DFT results

crystal, symmetry, case, functional, result
tetragonal Fe5WSi4(110), P4/mmm, 5.8 Å thick film, DFT (PBEsol), mean nearest-neighbour distance 2.353 Å; film thickness measured between the outermost atomic centers 4.102 Å; minimum nearest-neighbour distance 2.300 Å
tetragonal AgIn4(110), I4/mmm, 4.6 Å thick film, r2SCAN meta-GGA, mean nearest-neighbour distance 3.016 Å; film thickness measured between the outermost atomic centers 2.615 Å; minimum nearest-neighbour distance 2.867 Å
Cu2HgSiS2Se2, Fmm2, "(110) surface, 5.6 Å film", r2SCAN meta-GGA, mean nearest-neighbour distance 2.234 Å; film thickness measured between the outermost atomic centers 6.378 Å; minimum nearest-neighbour distance 2.057 Å
L12 PdCu3, Pm-3m, "(311) surface, 6.6 Å film", r2SCAN meta-GGA, mean nearest-neighbour distance 2.495 Å; film thickness measured between the outermost atomic centers 5.370 Å; minimum nearest-neighbour distance 2.442 Å
monoclinic IrNi5(110), C2/m, 12.8 Å thick film, DFT (PBEsol), mean nearest-neighbour distance 2.434 Å; film thickness measured between the outermost atomic centers 11.42 Å; minimum nearest-neighbour distance 2.375 Å
MgCu5, C2/m, "(100) surface, 3.9 Å film", r2SCAN meta-GGA, mean nearest-neighbour distance 2.481 Å; film thickness measured between the outermost atomic centers 2.441 Å; minimum nearest-neighbour distance 2.441 Å
tetragonal GaAlSb2(110), I-42d, 8.7 Å thick film, HSE06 hybrid DFT, mean nearest-neighbour distance 2.650 Å; film thickness measured between the outermost atomic centers 7.124 Å; minimum nearest-neighbour distance 2.637 Å
monoclinic Ca3YZr2N6(010), C2/m, 5.0 Å thick film, r2SCAN meta-GGA, mean nearest-neighbour distance 2.243 Å; film thickness measured between the outermost atomic centers 3.515 Å; minimum nearest-neighbour distance 2.115 Å
monoclinic Ti2Nb2In(010), C2/m, 11.1 Å thick film, r2SCAN meta-GGA, mean nearest-neighbour distance 2.723 Å; film thickness measured between the outermost atomic centers 9.010 Å; minimum nearest-neighbour distance 2.596 Å
rhombohedral IrRh2Ni2Al5(11-20), R3m, 8.3 Å thick film, r2SCAN meta-GGA, mean nearest-neighbour distance 2.478 Å; film thickness measured between the outermost atomic centers 6.434 Å; minimum nearest-neighbour distance 2.405 Å
trigonal Pd2TeSe6(11-20), P-31m, 13.4 Å thick film, r2SCAN meta-GGA, mean nearest-neighbour distance 2.512 Å; film thickness measured between the outermost atomic centers 12.79 Å; minimum nearest-neighbour distance 2.422 Å
monoclinic Fe3Ni7(110), C2/m, 13.4 Å thick film, r2SCAN meta-GGA, mean nearest-neighbour distance 2.427 Å; film thickness measured between the outermost atomic centers 12.67 Å; minimum nearest-neighbour distance 2.374 Å
hexagonal MgNi(10-10), P6_3/mmc, 8.6 Å thick film, r2SCAN meta-GGA, mean nearest-neighbour distance 2.488 Å; film thickness measured between the outermost atomic centers 7.147 Å; minimum nearest-neighbour distance 2.235 Å
InGa3Se4, P2/m, "sheet, 2 layers", HSE06+D3, mean nearest-neighbour distance 2.479 Å; vertical height h between the lowest and highest atoms 13.39 Å; mean spacing of neighbouring layers 8.432 Å
TiNbMnRu, -, "(110) thin film, t ≈ 9 Å, outermost Mn atoms replaced with Ni", DFT (PBEsol), mean nearest-neighbour distance 2.544 Å; vertical height h between the lowest and highest atoms 6.559 Å; nearest-neighbour distance from a substitution site to the rest of the slab 2.468 Å
Mo2CoB2, Immm, "(100) surface, 7.9 Å film", r2SCAN meta-GGA, mean nearest-neighbour distance 2.046 Å; film thickness measured between the outermost atomic centers 6.226 Å; minimum nearest-neighbour distance 1.643 Å
orthorhombic In2GaAs3(100), Cmc2_1, 12.3 Å thick film, HSE06 hybrid DFT, mean nearest-neighbour distance 2.528 Å; film thickness measured between the outermost atomic centers 11.67 Å; minimum nearest-neighbour distance 2.387 Å
orthorhombic manganese tetraboride(010), Pnnm, 13.3 Å thick film, DFT (PBEsol), mean nearest-neighbour distance 1.754 Å; film thickness measured between the outermost atomic centers 12.69 Å; minimum nearest-neighbour distance 1.623 Å
monoclinic Cu2CdIn2Se5(010), Cm, 6.2 Å thick film, r2SCAN meta-GGA, mean nearest-neighbour distance 2.439 Å; film thickness measured between the outermost atomic centers 4.727 Å; minimum nearest-neighbour distance 2.337 Å
La2HfZrPt2, Ibam, "(001) surface, 4.7 Å film", r2SCAN meta-GGA, mean nearest-neighbour distance 2.603 Å; film thickness measured between the outermost atomic centers 2.894 Å; minimum nearest-neighbour distance 2.523 Å
La2NiAl4Ge2, I4/mmm, "(100) surface, 8.5 Å film", r2SCAN meta-GGA, mean nearest-neighbour distance 2.651 Å; film thickness measured between the outermost atomic centers 6.681 Å; minimum nearest-neighbour distance 2.325 Å
CaInClBr2, Cmcm, "(110) surface, 12.2 Å film", HSE06 hybrid DFT, mean nearest-neighbour distance 2.833 Å; film thickness measured between the outermost atomic centers 11.09 Å; minimum nearest-neighbour distance 2.717 Å
Sc4Ag2InAl, R-3m, "(10-10) surface, 5.6 Å film", r2SCAN meta-GGA, mean nearest-neighbour distance 2.845 Å; film thickness measured between the outermost atomic centers 3.815 Å; minimum nearest-neighbour distance 2.718 Å
Co5GaAl4, P4/mmm, "(110) surface, 8.0 Å film", r2SCAN meta-GGA, mean nearest-neighbour distance 2.409 Å; film thickness measured between the outermost atomic centers 6.465 Å; minimum nearest-neighbour distance 2.361 Å
Ti5Ni3, P4/mmm, "(110) surface, 4.2 Å film", r2SCAN meta-GGA, mean nearest-neighbour distance 2.341 Å; film thickness measured between the outermost atomic centers 2.281 Å; minimum nearest-neighbour distance 2.331 Å
PrZnSbO, P4/nmm, "(100) surface, 6.1 Å film", DFT (PBEsol), mean nearest-neighbour distance 2.416 Å; film thickness measured between the outermost atomic centers 4.774 Å; minimum nearest-neighbour distance 2.189 Å
Ca5Mg4Y, P4/mmm, "(101) surface, 7.6 Å film", r2SCAN meta-GGA, mean nearest-neighbour distance 3.440 Å; film thickness measured between the outermost atomic centers 7.534 Å; minimum nearest-neighbour distance 3.305 Å
orthorhombic Cs2NiPo2(010), Immm, 12.6 Å thick film, r2SCAN meta-GGA, mean nearest-neighbour distance 3.098 Å; film thickness measured between the outermost atomic centers 11.89 Å; minimum nearest-neighbour distance 2.653 Å
hexagonal Hf2V3Fe(10-10), P6_3/mmc, 4.4 Å thick film, r2SCAN meta-GGA, mean nearest-neighbour distance 2.500 Å; film thickness measured between the outermost atomic centers 2.831 Å; minimum nearest-neighbour distance 2.334 Å
tetragonal MnCo5Zn2(100), I4/mmm, 8.0 Å thick film, DFT (PBEsol), mean nearest-neighbour distance 2.366 Å; film thickness measured between the outermost atomic centers 6.409 Å; minimum nearest-neighbour distance 2.283 Å
trigonal Cd6SSe5(10-10), P31m, 12.8 Å thick film, HSE06 hybrid DFT, mean nearest-neighbour distance 2.587 Å; film thickness measured between the outermost atomic centers 11.14 Å; minimum nearest-neighbour distance 2.530 Å
cubic Na3NbSe4(001), I-43m, 14.7 Å thick film, HSE06 hybrid DFT, mean nearest-neighbour distance 2.639 Å; film thickness measured between the outermost atomic centers 14.16 Å; minimum nearest-neighbour distance 2.389 Å